Simulation summary

- Hg₃MnS₂F₆ (space group P3̄m1): r2SCAN+rVV10 fit to orders magnon bandwidth from energy mapping 1 meV, Curie–Weiss temperature Θ_CW from exchange parameters fitted to magnetic orderings -1 K, spin-wave velocity v_sw from exchange constants fitted to different magnetic orders 0.3 km/s